Computed values

HSE06 predicts that Hf₃Ni₂Si₃ (hafnium nickel silicide) (Cmcm) has a calculated VBM–CBM gap of 0.00 eV.